{"formula": "KTlI2", "sg": "R3m, No. 160", "case": "uniaxial strain ε = +1.5% along [11-20]", "xc": "r²SCAN", "strain energy [meV atom⁻¹]": 0.309, "axial stress under uniaxial loading (tensile positive) [GPa]": 0.148}
{"formula": "CaMgPH", "sg": "R-3m, No. 166", "case": "under biaxial strain of +2% in the (11-20) plane", "xc": "MACE-MPA-0 (machine-learned potential)", "strain energy [meV atom⁻¹]": 4.081, "average of the two in-plane principal stresses (tension taken as positive) [GPa]": 1.688}
{"formula": "Li2O", "sg": "Fm-3m", "case": "+0.8% uniaxial strain along [110]", "xc": "GGA-PBEsol", "strain energy [meV atom⁻¹]": 0.221, "axial stress under uniaxial loading (tensile positive) [GPa]": 1.223}
{"formula": "Ge2Si", "sg": "P-3m1, No. 164", "case": "(0001) plane strained biaxially by +1.5%, remaining dimensions unchanged", "xc": "PET-MAD-S 1.6 (machine-learned potential)", "strain energy [meV atom⁻¹]": 5.331, "average of the two in-plane principal stresses (tension taken as positive) [GPa]": 2.511}
{"formula": "anatase (TiO2)", "case": "+4.5% shear deformation between [100] and [001]", "xc": "AM05", "strain energy [meV atom⁻¹]": 2.717, "shear stress [GPa]": 1.753}
{"formula": "MgZnSi2Sb3P", "sg": "P1", "case": "-0.8% uniaxial strain along [001]", "xc": "GGA-PBEsol", "strain energy [meV atom⁻¹]": 0.397, "axial stress under uniaxial loading (tensile positive) [GPa]": -0.612}
{"formula": "SrCu2SiS4", "sg": "I-42m, No. 121", "case": "(001) plane strained biaxially by +3.6%, remaining dimensions unchanged", "xc": "r²SCAN", "strain energy [meV atom⁻¹]": 26.24, "average of the two in-plane principal stresses (tension taken as positive) [GPa]": 5.382}
{"formula": "3R-MoSSe", "case": "under biaxial strain of +1.5% in the (0001) plane", "xc": "GFN1-xTB (tight binding)", "remark": "doubtful: it relaxed to a cell whose proportions differ from the given one's by over 8%", "strain energy [meV atom⁻¹]": 4.431, "average of the two in-plane principal stresses (tension taken as positive) [GPa]": 2.451}
{"formula": "C15 TaCr2", "case": "(111) plane strained biaxially by +2.25%, remaining dimensions unchanged", "xc": "r²SCAN", "remark": "doubtful", "strain energy [meV atom⁻¹]": 23.73}
{"formula": "ilmenite-type CaSnO3", "case": "(0001) plane strained biaxially by +2%, remaining dimensions unchanged", "xc": "r²SCAN", "strain energy [meV atom⁻¹]": 12.22, "average of the two in-plane principal stresses (tension taken as positive) [GPa]": 7.017}
{"formula": "1T-PtS2", "case": "+1.5% shear deformation between [1-100] and [0001]", "xc": "rev-vdW-DF2", "strain energy [meV atom⁻¹]": 0.453, "shear stress [GPa]": 0.527}
{"formula": "CdGa4Bi4Te", "sg": "R3m, No. 160", "case": "(11-20) plane strained biaxially by +3%, remaining dimensions unchanged", "xc": "PET-OMat-S+D3(BJ) (machine-learned potential)", "strain energy [meV atom⁻¹]": 16.24, "average of the two in-plane principal stresses (tension taken as positive) [GPa]": 2.467}